formula  case  functional  remark  result
SiH2Cl2 on Ge(100)-(2×1) where every dimer carries one OH on one atom and one H on the other, the OH always on the same side of the row  molecular adsorption, coverage 0.78 nm⁻²  r2SCAN+rVV10  at best metastable, as a reacted form is lower in r2SCAN+rVV10  shortest bond from adsorbate Si to surface O 1.97 Å; shortest hydrogen bond (O-H···Cl, from the surface's H to the acceptor) 2.25 Å; largest change in Si-Cl bond length on adsorption 0.134 Å; largest change in Si-H bond length on adsorption 0.011 Å
SiH2 adsorbed on hydroxylated anatase TiO2(001), with 4.7 terminal OH per nm²  coverage 0.78 per nm², intact  r2SCAN+rVV10  the gap nearly closes, so it's sensitive to the cell and method; the real surface's reconstruction is left out; a bond of the surface opens  shortest bond from adsorbate Si to surface O 1.62 Å; largest change in Si-H bond length on adsorption -0.039 Å
trisilylamine adsorbed on bare β-Ga2O3(010)  molecular adsorption, coverage 0.73 nm⁻²  r2SCAN+rVV10  the surface is metastable, as it has a lower form; at best metastable, as a reacted form is lower in r2SCAN+rVV10  shortest bond from adsorbate Si to surface O 1.78 Å; shortest bond from adsorbate H to surface Ga 1.76 Å; largest change in Si-H bond length on adsorption 0.193 Å; largest change in Si-N bond length on adsorption 0.133 Å
SiF2 adsorbed on Ir(111), with a quarter layer of O in fcc hollows (2×2)  coverage 0.98 per nm², intact  vdW-DF2  a bond of the surface opens  shortest bond from adsorbate Si to surface O 1.65 Å
Si2Cl6 adsorbed on amorphous Al2O3 with 7.2 OH per nm²  coverage 0.90 per nm², intact  r2SCAN+rVV10  one small patch, and a learned potential made the glass; the surface is metastable, as it has a lower form; a bond of the surface opens  shortest bond from adsorbate Si to surface O 1.74 Å; shortest hydrogen bond (O-H···Cl, from the surface's H to the acceptor) 2.56 Å; largest change in Si-Cl bond length on adsorption 0.199 Å; largest change in Si-Si bond length on adsorption 0.040 Å
α-quartz SiO2(0001) (9.7 geminal silanols per nm²) with adsorbed SiF2  molecular adsorption, coverage 0.70 nm⁻²  r2SCAN+rVV10  -  shortest bond from adsorbate Si to surface O 2.04 Å; shortest hydrogen bond (O-H···F, from the surface's H to the acceptor) 1.71 Å; largest change in Si-F bond length on adsorption 0.064 Å
SiH2(NMe2)2 adsorbed on Ru(0001), with a quarter layer of O in hcp hollows (2×2)  molecular adsorption, coverage 0.99 nm⁻²  vdW-DF2  at best metastable, as a reacted form is lower in r2SCAN+rVV10; a bond of the surface opens  shortest bond from adsorbate Si to surface O 1.65 Å
SiH4 on hydroxylated hexagonal La2O3(0001) at 10.0 OH nm⁻²  molecular adsorption, coverage 0.83 nm⁻²  r2SCAN+rVV10  one of several forms of this termination; the surface is metastable, as it has a lower form  shortest bond from adsorbate Si to surface O 1.94 Å; largest change in Si-H bond length on adsorption 0.053 Å